DFT results

Compound; System; Method; Remark; Newly formed Si–Si bond length in the product (shorter of two) [angstrom]; Product Si-Si bond distance (longer of the two bonds formed) [angstrom]
clean Si(001)-2×1; "reaction SiHCl(g) → SiHCl* (addition to dangling bonds; the Si atom bridges the two sites) at neighbouring atoms of two dimers in one row (bare Si and bare Si), 2.36 nm² cell"; r²SCAN+rVV10; a state with two lone dangling bonds may have a lower, spin-polarized form; 2.39; 2.40